compound; symmetry; theory; ΔEf [eV per atom]
C14H12Cl2Te2; #15; r2SCAN+rVV10; 0.0